Calculated properties

Nd-doped monoclinic HfO2 (P21/c) with Nd on 6.25% of cation sites and charge-compensating vacancies on 1.56% of O sites, coherent with the (111) plane of the polar phase at +2% biaxial strain, in its own most stable orientation, one SQS supercell (Hf30Nd2O63)
functional: r²SCAN+rVV10
mean bond distance of Nd to its bonded neighbours: 2.326 angstrom